DFT results

gas-phase reaction Sn(OEt)2 → Sn(OEt) + OEt
functional: a collision-limit estimate on CCSD(T)//PBE0-D3(BJ)
remark: not checked against measurements
log10 of an upper bound on the high-pressure rate constant in s⁻¹ (200 °C): -18.7
log10 of an upper bound on the high-pressure rate constant in s⁻¹ (300 °C): -12.0
log10 of an upper bound on the high-pressure rate constant in s⁻¹ (400 °C): -7.2

gas-phase reaction Fe(chd)(CO)3 → Fe(CO)3 + chd, chd: 1,3-cyclohexadiene
functional: a collision-limit estimate on CCSD(T)//PBE0-D3(BJ)
remark: not checked against measurements; a large T1 diagnostic
log10 of an upper bound on the high-pressure rate constant in s⁻¹ (200 °C): -14.1
log10 of an upper bound on the high-pressure rate constant in s⁻¹ (300 °C): -7.9
log10 of an upper bound on the high-pressure rate constant in s⁻¹ (400 °C): -3.5

gas-phase reaction AlMe2Et → AlMeEt + Me
functional: a collision-limit estimate on ωB97M-V//PBE0-D3(BJ)
remark: not checked against measurements
log10 of an upper bound on the high-pressure rate constant in s⁻¹ (200 °C): -22.0
log10 of an upper bound on the high-pressure rate constant in s⁻¹ (300 °C): -15.1
log10 of an upper bound on the high-pressure rate constant in s⁻¹ (400 °C): -10.3

the gas-phase reaction InF3(NHMe2) → InF3 + HNMe2
functional: a collision-limit estimate on r2SCAN-D4//PBE0-D3(BJ)
remark: not checked against measurements
log10 of an upper bound on the high-pressure rate constant in s⁻¹ (200 °C): 0.4
log10 of an upper bound on the high-pressure rate constant in s⁻¹ (300 °C): 3.4
log10 of an upper bound on the high-pressure rate constant in s⁻¹ (400 °C): 5.6

gas-phase reaction MnCp(CO)2(SMe2) → MnCp(CO)(SMe2) + CO
functional: a collision-limit estimate on ωB97M-V//PBE0-D3(BJ)
remark: not checked against measurements; unsure, as CCSD(T) disagrees
log10 of an upper bound on the high-pressure rate constant in s⁻¹ (200 °C): 3.1
log10 of an upper bound on the high-pressure rate constant in s⁻¹ (300 °C): 6.0
log10 of an upper bound on the high-pressure rate constant in s⁻¹ (400 °C): 8.0

gas-phase reaction AlEt3(NH2Me) → AlEt3 + MeNH2
functional: a collision-limit estimate on ωB97M(2)//PBE0-D3(BJ)
remark: not checked against measurements
log10 of an upper bound on the high-pressure rate constant in s⁻¹ (200 °C): 6.1
log10 of an upper bound on the high-pressure rate constant in s⁻¹ (300 °C): 8.3
log10 of an upper bound on the high-pressure rate constant in s⁻¹ (400 °C): 9.7

gas-phase reaction Mo(iPrCp)2H2 → Mo(iPrCp)H2 + iPrCp
functional: a collision-limit estimate on PBE0-D3(BJ)
remark: not checked against measurements; a ground state's spin is unsure
log10 of an upper bound on the high-pressure rate constant in s⁻¹ (200 °C): -29.0
log10 of an upper bound on the high-pressure rate constant in s⁻¹ (300 °C): -19.7
log10 of an upper bound on the high-pressure rate constant in s⁻¹ (400 °C): -13.2

gas-phase reaction ReCl5 → ReCl4 + Cl
functional: a collision-limit estimate on CCSD(T)//PBE0-D3(BJ)
remark: not checked against measurements; a ground state's spin is unsure
log10 of an upper bound on the high-pressure rate constant in s⁻¹ (200 °C): -10.6
log10 of an upper bound on the high-pressure rate constant in s⁻¹ (300 °C): -5.8
log10 of an upper bound on the high-pressure rate constant in s⁻¹ (400 °C): -2.4

the gas-phase reaction Ni(dmap)2 → Ni(dmap) + dmap, dmap: 1-dimethylamino-2-propoxo
functional: a collision-limit estimate on PBE0-D3(BJ)
remark: not checked against measurements; a ground state's spin is unsure
log10 of an upper bound on the high-pressure rate constant in s⁻¹ (200 °C): -22.8
log10 of an upper bound on the high-pressure rate constant in s⁻¹ (300 °C): -14.9
log10 of an upper bound on the high-pressure rate constant in s⁻¹ (400 °C): -9.3

gas-phase reaction SO2Cl2 → SOCl2 + O
functional: a collision-limit estimate on r2SCAN-D4//PBE0-D3(BJ)
remark: not checked against measurements
log10 of an upper bound on the high-pressure rate constant in s⁻¹ (200 °C): -26.0
log10 of an upper bound on the high-pressure rate constant in s⁻¹ (300 °C): -18.3
log10 of an upper bound on the high-pressure rate constant in s⁻¹ (400 °C): -12.9

gas-phase reaction AlMe2(NH2) → AlMe(NH2) + Me
functional: a collision-limit estimate on ωB97M-V//PBE0-D3(BJ)
remark: not checked against measurements
log10 of an upper bound on the high-pressure rate constant in s⁻¹ (200 °C): -21.5
log10 of an upper bound on the high-pressure rate constant in s⁻¹ (300 °C): -14.5
log10 of an upper bound on the high-pressure rate constant in s⁻¹ (400 °C): -9.7

gas-phase reaction MgCp2(NHMe2) → MgCp2 + HNMe2
functional: a collision-limit estimate on r2SCAN-D4//PBE0-D3(BJ)
remark: not checked against measurements
log10 of an upper bound on the high-pressure rate constant in s⁻¹ (200 °C): 12.3

the gas-phase reaction SiH2(C2H4) → SiH2 + C2H4
functional: a collision-limit estimate on CCSD(T)//PBE0-D3(BJ)
remark: not checked against measurements
log10 of an upper bound on the high-pressure rate constant in s⁻¹ (200 °C): -2.0
log10 of an upper bound on the high-pressure rate constant in s⁻¹ (300 °C): 1.5
log10 of an upper bound on the high-pressure rate constant in s⁻¹ (400 °C): 3.9

the gas-phase reaction [In(OMe)]2 → 2 In(OMe)
functional: a collision-limit estimate on r2SCAN-D4//PBE0-D3(BJ)
remark: not checked against measurements
log10 of an upper bound on the high-pressure rate constant in s⁻¹ (200 °C): 0.8
log10 of an upper bound on the high-pressure rate constant in s⁻¹ (300 °C): 3.7
log10 of an upper bound on the high-pressure rate constant in s⁻¹ (400 °C): 5.8

gas-phase reaction NbCl4(OH) → NbCl4 + OH
functional: a collision-limit estimate on ωB97M(2)//PBE0-D3(BJ)
remark: not checked against measurements
log10 of an upper bound on the high-pressure rate constant in s⁻¹ (200 °C): -20.5
log10 of an upper bound on the high-pressure rate constant in s⁻¹ (300 °C): -13.9
log10 of an upper bound on the high-pressure rate constant in s⁻¹ (400 °C): -9.2

gas-phase reaction RhCl(PF3)2 → RhCl(PF3) + PF3
functional: a collision-limit estimate on ωB97M-V//PBE0-D3(BJ)
remark: not checked against measurements; unsure, as CCSD(T) disagrees; spin-orbit coupling is treated only roughly; a ground state's spin is unsure
log10 of an upper bound on the high-pressure rate constant in s⁻¹ (200 °C): -1.0
log10 of an upper bound on the high-pressure rate constant in s⁻¹ (300 °C): 2.6
log10 of an upper bound on the high-pressure rate constant in s⁻¹ (400 °C): 5.0

the gas-phase reaction SiCl3(OPh) → SiCl3 + OPh
functional: a collision-limit estimate on ωB97M-V//PBE0-D3(BJ)
remark: not checked against measurements
log10 of an upper bound on the high-pressure rate constant in s⁻¹ (200 °C): -26.0
log10 of an upper bound on the high-pressure rate constant in s⁻¹ (300 °C): -18.0
log10 of an upper bound on the high-pressure rate constant in s⁻¹ (400 °C): -12.3

gas-phase reaction AlMe2(O2CH) → AlMe2 + O2CH
functional: a collision-limit estimate on r2SCAN-D4//PBE0-D3(BJ)
remark: not checked against measurements
log10 of an upper bound on the high-pressure rate constant in s⁻¹ (200 °C): -39.8
log10 of an upper bound on the high-pressure rate constant in s⁻¹ (300 °C): -29.4
log10 of an upper bound on the high-pressure rate constant in s⁻¹ (400 °C): -22.2

gas-phase reaction Mn(dmae)2 → Mn(dmae) + dmae, dmae: 2-dimethylaminoethoxo
functional: a collision-limit estimate on ωB97M(2)//PBE0-D3(BJ)
remark: not checked against measurements; the functionals disagree widely
log10 of an upper bound on the high-pressure rate constant in s⁻¹ (200 °C): -26.2
log10 of an upper bound on the high-pressure rate constant in s⁻¹ (300 °C): -18.0
log10 of an upper bound on the high-pressure rate constant in s⁻¹ (400 °C): -12.1

gas-phase reaction InH2(NEtMe) → InH(NEtMe) + H
functional: a collision-limit estimate on ωB97M(2)//PBE0-D3(BJ)
remark: not checked against measurements
log10 of an upper bound on the high-pressure rate constant in s⁻¹ (200 °C): -16.5
log10 of an upper bound on the high-pressure rate constant in s⁻¹ (300 °C): -10.7
log10 of an upper bound on the high-pressure rate constant in s⁻¹ (400 °C): -6.6

the gas-phase reaction Rh(CO)3(NO) → Rh(CO)3 + NO
functional: a collision-limit estimate on r2SCAN-D4//PBE0-D3(BJ)
remark: not checked against measurements
log10 of an upper bound on the high-pressure rate constant in s⁻¹ (200 °C): -1.9
log10 of an upper bound on the high-pressure rate constant in s⁻¹ (300 °C): 1.8
log10 of an upper bound on the high-pressure rate constant in s⁻¹ (400 °C): 4.3

the gas-phase reaction Co(CO)4 → Co(CO)3 + CO
functional: a collision-limit estimate on r2SCAN-D4//PBE0-D3(BJ)
remark: not checked against measurements
log10 of an upper bound on the high-pressure rate constant in s⁻¹ (200 °C): 0.8
log10 of an upper bound on the high-pressure rate constant in s⁻¹ (300 °C): 3.7
log10 of an upper bound on the high-pressure rate constant in s⁻¹ (400 °C): 5.8

gas-phase reaction SiH3(NiPr2) → SiH3 + NiPr2
functional: a collision-limit estimate on PBE0-D3(BJ)
remark: not checked against measurements
log10 of an upper bound on the high-pressure rate constant in s⁻¹ (200 °C): -19.4
log10 of an upper bound on the high-pressure rate constant in s⁻¹ (300 °C): -12.7
log10 of an upper bound on the high-pressure rate constant in s⁻¹ (400 °C): -8.0

the gas-phase reaction PCl2(OiPr) → PCl2 + OiPr
functional: a collision-limit estimate on CCSD(T)//PBE0-D3(BJ)
remark: not checked against measurements
log10 of an upper bound on the high-pressure rate constant in s⁻¹ (200 °C): -21.7
log10 of an upper bound on the high-pressure rate constant in s⁻¹ (300 °C): -14.4
log10 of an upper bound on the high-pressure rate constant in s⁻¹ (400 °C): -9.3

gas-phase reaction YCp3(NHMe2) → YCp3 + HNMe2
functional: a collision-limit estimate on r2SCAN-D4//PBE0-D3(BJ)
remark: not checked against measurements
log10 of an upper bound on the high-pressure rate constant in s⁻¹ (200 °C): 10.4
log10 of an upper bound on the high-pressure rate constant in s⁻¹ (300 °C): 11.8
log10 of an upper bound on the high-pressure rate constant in s⁻¹ (400 °C): 12.7

gas-phase reaction Sc(hfac)3 → Sc(hfac)2 + hfac, hfac: hexafluoroacetylacetonato
functional: a collision-limit estimate on ωB97M-V//PBE0-D3(BJ)
remark: not checked against measurements; the functionals disagree widely
log10 of an upper bound on the high-pressure rate constant in s⁻¹ (200 °C): -31.2
log10 of an upper bound on the high-pressure rate constant in s⁻¹ (300 °C): -22.0
log10 of an upper bound on the high-pressure rate constant in s⁻¹ (400 °C): -15.5

gas-phase reaction TiCp2(OtBu)2 → TiCp2(OtBu) + OtBu
functional: a collision-limit estimate on PBE0-D3(BJ)
remark: not checked against measurements
log10 of an upper bound on the high-pressure rate constant in s⁻¹ (200 °C): -6.9
log10 of an upper bound on the high-pressure rate constant in s⁻¹ (300 °C): -2.1
log10 of an upper bound on the high-pressure rate constant in s⁻¹ (400 °C): 1.3

gas-phase reaction GeMe(OH)3 → GeMe(OH)2 + OH
functional: a collision-limit estimate on ωB97M(2)//PBE0-D3(BJ)
remark: not checked against measurements
log10 of an upper bound on the high-pressure rate constant in s⁻¹ (200 °C): -31.2
log10 of an upper bound on the high-pressure rate constant in s⁻¹ (300 °C): -22.5
log10 of an upper bound on the high-pressure rate constant in s⁻¹ (400 °C): -16.4

gas-phase reaction [Ga(OiPr)]2 → 2 Ga(OiPr)
functional: a collision-limit estimate on r2SCAN-D4//PBE0-D3(BJ)
remark: not checked against measurements
log10 of an upper bound on the high-pressure rate constant in s⁻¹ (200 °C): 6.2
log10 of an upper bound on the high-pressure rate constant in s⁻¹ (300 °C): 8.6
log10 of an upper bound on the high-pressure rate constant in s⁻¹ (400 °C): 10.2

the gas-phase reaction ReI5 → ReI4 + I
functional: a collision-limit estimate on PBE0-D3(BJ)
remark: not checked against measurements; a ground state's spin is unsure
log10 of an upper bound on the high-pressure rate constant in s⁻¹ (200 °C): 2.1
log10 of an upper bound on the high-pressure rate constant in s⁻¹ (300 °C): 4.7
log10 of an upper bound on the high-pressure rate constant in s⁻¹ (400 °C): 6.6

gas-phase reaction BHCl2 → BHCl + Cl
functional: a collision-limit estimate on CCSD(T)//PBE0-D3(BJ)
remark: not checked against measurements
log10 of an upper bound on the high-pressure rate constant in s⁻¹ (200 °C): -38.4
log10 of an upper bound on the high-pressure rate constant in s⁻¹ (300 °C): -28.7
log10 of an upper bound on the high-pressure rate constant in s⁻¹ (400 °C): -21.9

the gas-phase reaction HfBr(OMe)3 → HfBr(OMe)2 + OMe
functional: a collision-limit estimate on CCSD(T)//PBE0-D3(BJ)
remark: not checked against measurements
log10 of an upper bound on the high-pressure rate constant in s⁻¹ (200 °C): -36.3
log10 of an upper bound on the high-pressure rate constant in s⁻¹ (300 °C): -26.5
log10 of an upper bound on the high-pressure rate constant in s⁻¹ (400 °C): -19.6